compound  space group  case  functional  remark  result
V₂AlC (vanadium aluminum carbide)  #194  Hᵢ, another low-lying interstitial site, hydrogen adjacent to 3 aluminum and 2 vanadium atoms, 1.67 Å from the nearest aluminum position in the perfect crystal  r²SCAN+rVV10 on rescaled r²SCAN geometries  not checked against measurements  relative energy (above r2SCAN's most stable site, which has H next to 3 V and 3 Al and 1 C; without zero-point energy) 0.25 eV
Mo3Al  Pm-3n  interstitial H, another low site, H next to 3 Mo and 1 Al, 1.70 Å from the nearest ideal Mo site  RPBE on rescaled r²SCAN geometries  not checked against measurements  ΔE without ZPE vs. the lowest-energy r2SCAN site (H next to 3 Mo and 1 Al) 0.17 eV